First-principles data

compound & symmetry & system & theory & remark & result \\
\hline
1T-platinum diselenide & - & Sn$_{\mathrm{Pt}}$ defect, +2.4% (0001) epitaxial strain, dopant fraction 1/9 & GFN1-xTB (tight binding) & - & electronic DOS in a window of about ±0.4 eV centered on the Fermi energy 0.357 states/eV per atom \\
AsB$_{6}$P$_{4}$Sb & C222, orthorhombic & - & PBEsol & - & atomic volume 12.8 Å3/atom \\
S$_{4}$SnV & P2/m, monoclinic & - & PBE+D3(BJ) & - & atomic volume 19.5 Å3/atom \\
MnFePtNi5 & P4/mmm & Li substituting for Ni (next to 4 Mn and 8 Ni), 20% Li & PW91 & - & electronic DOS in a window of about ±0.4 eV centered on the Fermi energy 0.750 states/eV per atom; near-E$_{F}$ spin polarization -22.22 %; net μ$_{spin}$ per cell 8.87 μ_B; maximum atom-resolved spin moment 3.315 μ_B \\
MoRuSi & F-43m & - & PET-OMat-S (machine-learned potential) & - & ΔH$_{f}$ -0.22 eV/atom \\
hcp magnesium & P6$_{3}$/mmc, hexagonal & - & PBE & - & electronic DOS in a window of about ±0.4 eV centered on the Fermi energy 0.389 states/eV per atom \\
AgCuIn$_{4}$ & Cmme, orthorhombic & - & PBEsol & - & B$_{0}$ 72 GPa \\
As$_{2}$GaIn$_{2}$P & Imm2, orthorhombic & - & PBEsol & - & length of lattice vector a 4.138 Å; unit-cell parameter b 4.157 Å; c 17.68 Å \\
WSeTe & P-3m1 & sheet, 4 layers & HSE06@PBE & - & calculated lowest direct bandgap 1.737 eV \\
orthorhombic dinickel silicide & - & neutral V$_{\mathrm{Ni}}$ defect (site 1 of 2), 24-site supercell, μ_Si at the Si-rich limit & r2SCAN & doubtful: it includes the strain energy of another functional's geometry & defect formation energy 0.40 eV \\
MnP-type palladium monosilicide(001) & - & thickness t = 18.3 Å & PBE & - & WF 4.58 eV \\
SnSi5 & C2/m & - & LDA & - & arithmetic mean of the Voigt and Reuss shear moduli 50.99 GPa; VRH-averaged elastic modulus E 126.9 GPa; Poisson's ratio (Voigt–Reuss–Hill average) 0.245; empirical Vickers hardness estimate 7.699 GPa \\
PdAu & Pm-3m & (110) surface, 13.7 Å film & PBE & - & average nearest-neighbor distance 2.780 Å; geometric slab thickness excluding atomic radii 11.42 Å; shortest interatomic distance 2.769 Å \\
CdPbTe$_{2}$(11-20) & R-3m, rhombohedral & thickness t = 8.8 Å & PBEsol & - & CBM depth below vacuum 4.27 eV \\
Mo$_{6}$W(100) & C2/m, monoclinic & thickness t = 9.0 Å & PET-MAD-S 1.6 (machine-learned potential) & - & surface energy σ 3.06 J/m2 \\
GeMg$_{4}$O$_{8}$Si & P3m1, trigonal & Ag$_{\mathrm{Mg}}$ defect (site 2 of 2), 25% Ag substitution & PW91 & - & calculated maximum gap around the Fermi energy 2.259 eV; calculated highest occupied to lowest unoccupied eigenvalue gap 0.000 eV \\